At the r²SCAN+rVV10 level, the (101) face of ZrP₂S₈ (P4̄n2) (terminated by half a plane of S over S, from the bulk band edges) shows a valence band maximum below the vacuum level of 6.1 eV.

At the DFT-HSE06 level, the (0001) face of α-gallium oxide (terminated by Ga over 3 O, from the bulk band edges) shows a valence band maximum below the vacuum level of 7.7 eV.

At the r²SCAN+rVV10 level, the (001) face of strontium hexafluoroaurate (P4̄m2) (terminated by F over AuF₄, from the bulk band edges) shows a valence band maximum below the vacuum level of 10.2 eV.

According to DFT-HSE06, the (111) face of Mg₂Al₄Si₅O₁₈ (Cccm) (terminated by half a plane of O over O, from the bulk band edges) has a valence band maximum below the vacuum level of 9.1 eV.

According to DFT-HSE06, the (011̄1) face of Ba₃HfSn₂O₉ (P3̄m1) (terminated by HfSn₂O₆ over Ba₃O₃, from the bulk band edges) has a valence band maximum below the vacuum level of 6.7 eV.

At the DFT-HSE06 level, the (101̄0) face of Tb₃WO₆(BO₃) (P6₃) (terminated by O over O and O, from the bulk band edges) (remark: 4f levels left out) shows a valence band maximum below the vacuum level of 8.2 eV.

At the r²SCAN+U level, the (010) face of orthorhombic bismuth chromite (terminated by half a plane of BiO over O, from the bulk band edges) shows a valence band maximum below the vacuum level of 4.4 eV.

According to DFT-r2SCAN, the (110) face of barium magnesium disilicate (C2/c) (terminated by O over O and Si, from the bulk band edges) has a valence band maximum below the vacuum level of 6.4 eV.

At the DFT-HSE06 level, the (110) face of zinc tetrafluoroborate (C2/c) (terminated by F over B, from the bulk band edges) shows a valence band maximum below the vacuum level of 12.1 eV.

According to r²SCAN+U, the (100) face of DyMn₂O₅ (Pbam) (terminated by 2 O over Dy, from the bulk band edges) (remark: 4f levels left out) has a valence band maximum below the vacuum level of 5.7 eV.

According to DFT-r2SCAN, the (010) face of AgHgPS₄ (Pc) (terminated by S over HgS, from the bulk band edges) has a valence band maximum below the vacuum level of 6.1 eV.

At the DFT-HSE06 level, the (101) face of C₇H₆AgF₃N₄O₃S (P2₁) (terminated by H over F (out of CNHF), CNH (out of CNHF) and 2 C, from the bulk band edges) shows a valence band maximum below the vacuum level of 6.1 eV.